r²SCAN+D3(BJ) predicts that CuPtI6 [C2/m, #12] has an average distance from the Pt site to its 6 nearest neighbors of 2.684 Å.
rVV10 gives PtV2SnS8 [P2/m, #10] an average distance from the Pt site to its 6 nearest neighbors of 2.443 Å.